Calculations on RbNaCuP in Pmmn with r²SCAN yield a ΔH_f of -0.35 eV/atom. Calculations on NaLiHfZr3N6 in P3112 with r²SCAN yield a ΔH_f of -1.63 eV/atom. Calculations on Zn2Be2SeS3 in P21 with r²SCAN+rVV10 yield a ΔH_f of -1.03 eV/atom. Calculations on SrScSb in P4/nmm, No. 129 with r²SCAN+rVV10 yield a ΔH_f of -0.96 eV/atom. With r²SCAN, we obtain for Cs2Rb6K6Si4Te3F24 in R-3m, No. 166 a ΔH_f of -2.97 eV/atom. With r²SCAN+U, we obtain for Cu2O (cuprous oxide) in Aem2, No. 39 a ΔH_f of -0.54 eV/atom. Experimentally, Cu2O (Pn-3m) has a formation enthalpy of -169 kJ/mol (298 K). With r²SCAN, we obtain for Ba2LuSi2O2S4F3 in P4/mmm, No. 123 a ΔH_f of -2.68 eV/atom. Calculations on Ru2GeSi in Fm-3m with r²SCAN yield a ΔH_f of -0.41 eV/atom. With r²SCAN, we obtain for Cu2HgGeTeS3 in Cm, No. 8 a ΔH_f of -0.29 eV/atom. Calculations on Hf2TaO2N3 in Cmcm with HSE06 yield a ΔH_f of -2.27 eV/atom. Calculations on GeSi3 in P-3m1, No. 164 with r²SCAN+rVV10 yield a ΔH_f of 0.02 eV/atom. Calculations on Ca4HfN4 in Cmcm with r²SCAN yield a ΔH_f of -1.19 eV/atom. Calculations on CsDyZnSe3 in Cmcm with r²SCAN+rVV10 yield a ΔH_f of -1.67 eV/atom. Calculations on RbCa5Ta2Nb4O19 in Pmc2_1, No. 26 with r²SCAN yield a ΔH_f of -3.10 eV/atom. Calculations on La12PuW5O36 in P-1, No. 2 with r²SCAN yield a ΔH_f of -3.22 eV/atom. Calculations on Gd7Cu16HfO32 in P1, No. 1 with r²SCAN+U yield a ΔH_f of -1.91 eV/atom. With r²SCAN, we obtain for LiSn2Te3 in P4/mmm, No. 123 a ΔH_f of -0.43 eV/atom. With r²SCAN, we obtain for Na2Ti6O11 in C2/m, No. 12 a ΔH_f of -3.00 eV/atom. With r²SCAN, we obtain for Ir3Si5 in P21/c a ΔH_f of -0.67 eV/atom. Calculations on Sc4Si3Te in Cmcm, No. 63 with r²SCAN+rVV10 yield a ΔH_f of -1.00 eV/atom. Calculations on LiBaAl3N4 in Cm with r²SCAN+rVV10 yield a ΔH_f of -1.32 eV/atom. Calculations on In5As4P in P2_1, No. 4 with r²SCAN yield a ΔH_f of -0.38 eV/atom. With r²SCAN, we obtain for RbHf2Zr2N5 in P6_3/mmc, No. 194 a ΔH_f of -1.70 eV/atom. Calculations on Co7Ni in P-6m2, No. 187 with r²SCAN yield a ΔH_f of 0.01 eV/atom.